Computed values

formula & symmetry & functional & result \\
\hline
V12Sn3Bi & Pmmm & DFT (r2SCAN) & states at the Fermi level per eV per atom of its element (V 3d) 1.00; states at the Fermi level per eV per atom of its element (Sn 5s) 0.009; states at the Fermi level per eV per atom of its element (Sn 5p) 0.097; states at the Fermi level per eV per atom of its element (Bi 6s) 0.006; states at the Fermi level per eV per atom of its element (Bi 6p) 0.066 \\
ZrPt$_{5}$P & No. 123 & DFT (r2SCAN) & states at the Fermi level per eV per atom of its element (Zr 4d) 0.23; states at the Fermi level per eV per atom of its element (Pt 5d) 0.27; states at the Fermi level per eV per atom of its element (P 3p) 0.35 \\
WIr$_{8}$ & No. 139 & DFT (r2SCAN) & states at the Fermi level per eV per atom of its element (W 5d) 0.25; states at the Fermi level per eV per atom of its element (Ir 5d) 0.67 \\
ScRh$_{6}$GeP$_{3}$ & No. 174 & DFT (r2SCAN) & states at the Fermi level per eV per atom of its element (Sc 3d) 0.39; states at the Fermi level per eV per atom of its element (Rh 4d) 0.53; states at the Fermi level per eV per atom of its element (Ge 4s) 0.012; states at the Fermi level per eV per atom of its element (Ge 4p) 0.22; states at the Fermi level per eV per atom of its element (P 3p) 0.25 \\
Sr$_{4}$V$_{3}$O$_{10}$ & No. 71 & r2SCAN+U & states at the Fermi level per eV per atom of its element (Sr 4d) 0.015; states at the Fermi level per eV per atom of its element (V 3d) 0.53; states at the Fermi level per eV per atom of its element (O 2p) 0.059 \\
Y4GaTe3 & P2/c & r2SCAN+rVV10 & states at the Fermi level per eV per atom of its element (Y 4d) 0.49; states at the Fermi level per eV per atom of its element (Ga 4s) 0.002; states at the Fermi level per eV per atom of its element (Ga 4p) 0.16; states at the Fermi level per eV per atom of its element (Te 5s) 0.003; states at the Fermi level per eV per atom of its element (Te 5p) 0.054 \\
BaPdGa2Ge & I4mm & DFT (r2SCAN) & states at the Fermi level per eV per atom of its element (Ba 5d) 0.37; states at the Fermi level per eV per atom of its element (Pd 4d) 0.22; states at the Fermi level per eV per atom of its element (Ga 4s) 0.10; states at the Fermi level per eV per atom of its element (Ga 4p) 0.32; states at the Fermi level per eV per atom of its element (Ge 4s) 0.024; states at the Fermi level per eV per atom of its element (Ge 4p) 0.42 \\
Au4InP10 & R3m & DFT (r2SCAN) & states at the Fermi level per eV per atom of its element (Au 5d) 0.31; states at the Fermi level per eV per atom of its element (In 5s) 0.086; states at the Fermi level per eV per atom of its element (In 5p) 0.15; states at the Fermi level per eV per atom of its element (P 3p) 0.27 \\
Y$_{2}$Ag$_{3}$ & No. 139 & DFT (r2SCAN) & states at the Fermi level per eV per atom of its element (Y 4d) 0.98; states at the Fermi level per eV per atom of its element (Ag 4d) 0.049 \\
Sr$_{2}$La$_{2}$CuMnO$_{8}$ & No. 47 & r2SCAN+U & states at the Fermi level per eV per atom of its element (Sr 4d) 0.003; states at the Fermi level per eV per atom of its element (La 5d) 0.009; states at the Fermi level per eV per atom of its element (La 4f) 0.003; states at the Fermi level per eV per atom of its element (Cu 3d) 0.14; states at the Fermi level per eV per atom of its element (Mn 3d) 0.26; states at the Fermi level per eV per atom of its element (O 2p) 0.044 \\
Co3Ga2Al2 & R-3m & DFT (r2SCAN) & states at the Fermi level per eV per atom of its element (Co 3d) 0.75; states at the Fermi level per eV per atom of its element (Ga 4s) 0.024; states at the Fermi level per eV per atom of its element (Ga 4p) 0.19; states at the Fermi level per eV per atom of its element (Al 3p) 0.14 \\
Co$_{4}$Ni$_{8}$Rh & No. 12 & DFT (r2SCAN) & states at the Fermi level per eV per atom of its element (Co 3d) 0.87; states at the Fermi level per eV per atom of its element (Ni 3d) 0.74; states at the Fermi level per eV per atom of its element (Rh 4d) 0.64 \\
Zr2Cu2SnSiAs2 & P-4m2 & DFT (r2SCAN) & states at the Fermi level per eV per atom of its element (Zr 4d) 0.28; states at the Fermi level per eV per atom of its element (Cu 3d) 0.032; states at the Fermi level per eV per atom of its element (Sn 5s) 0.015; states at the Fermi level per eV per atom of its element (Sn 5p) 0.093; states at the Fermi level per eV per atom of its element (Si 3p) 0.10; states at the Fermi level per eV per atom of its element (As 4s) 0.002 \\
HfZrAs$_{2}$Se$_{2}$ & No. 44 & DFT (r2SCAN) & states at the Fermi level per eV per atom of its element (Hf 5d) 0.20; states at the Fermi level per eV per atom of its element (Zr 4d) 0.22; states at the Fermi level per eV per atom of its element (As 4s) 0.003; states at the Fermi level per eV per atom of its element (As 4p) 0.13; states at the Fermi level per eV per atom of its element (Se 4p) 0.053 \\
La3Y2Au3 & Immm & DFT (r2SCAN) & states at the Fermi level per eV per atom of its element (La 5d) 1.04; states at the Fermi level per eV per atom of its element (La 4f) 0.12; states at the Fermi level per eV per atom of its element (Y 4d) 1.00; states at the Fermi level per eV per atom of its element (Au 5d) 0.089 \\
Mn22FeC6 & Fm-3m & DFT (r2SCAN) & states at the Fermi level per eV per atom of its element (Mn 3d) 0.62; states at the Fermi level per eV per atom of its element (Fe 3d) 0.77; states at the Fermi level per eV per atom of its element (C 2p) 0.10 \\
MnSn$_{2}$S$_{4}$ & No. 65 & DFT (r2SCAN) & states at the Fermi level per eV per atom of its element (Mn 3d) 0.57; states at the Fermi level per eV per atom of its element (Sn 5s) 0.21; states at the Fermi level per eV per atom of its element (Sn 5p) 0.14; states at the Fermi level per eV per atom of its element (S 3p) 0.43 \\
Ca3InGa & Cmcm & DFT (r2SCAN) & states at the Fermi level per eV per atom of its element (Ca 3d) 0.29; states at the Fermi level per eV per atom of its element (In 5s) 0.033; states at the Fermi level per eV per atom of its element (In 5p) 0.44; states at the Fermi level per eV per atom of its element (Ga 4s) 0.043; states at the Fermi level per eV per atom of its element (Ga 4p) 0.42 \\
Pd$_{12}$Ag$_{3}$Au & No. 123 & DFT (r2SCAN) & states at the Fermi level per eV per atom of its element (Pd 4d) 1.20; states at the Fermi level per eV per atom of its element (Ag 4d) 0.054; states at the Fermi level per eV per atom of its element (Au 5d) 0.13 \\
ScCo$_{3}$Si$_{2}$ & No. 12 & DFT (r2SCAN) & states at the Fermi level per eV per atom of its element (Sc 3d) 0.39; states at the Fermi level per eV per atom of its element (Co 3d) 0.52; states at the Fermi level per eV per atom of its element (Si 3p) 0.18 \\
Co$_{5}$Ga & No. 12 & DFT (r2SCAN) & states at the Fermi level per eV per atom of its element (Co 3d) 0.76; states at the Fermi level per eV per atom of its element (Ga 4s) 0.044; states at the Fermi level per eV per atom of its element (Ga 4p) 0.25 \\
La$_{6}$MgCo$_{2}$ & No. 71 & DFT (r2SCAN) & states at the Fermi level per eV per atom of its element (La 5d) 1.11; states at the Fermi level per eV per atom of its element (La 4f) 0.11; states at the Fermi level per eV per atom of its element (Co 3d) 0.65 \\
ZnRhTeO$_{6}$ & No. 163 & DFT (r2SCAN) & states at the Fermi level per eV per atom of its element (Zn 3d) 0.030; states at the Fermi level per eV per atom of its element (Rh 4d) 1.72; states at the Fermi level per eV per atom of its element (Te 5s) 0.016; states at the Fermi level per eV per atom of its element (Te 5p) 0.031; states at the Fermi level per eV per atom of its element (O 2p) 0.27 \\
Cr3Ni & Cmmm & DFT (r2SCAN) & states at the Fermi level per eV per atom of its element (Cr 3d) 0.44; states at the Fermi level per eV per atom of its element (Ni 3d) 1.07 \\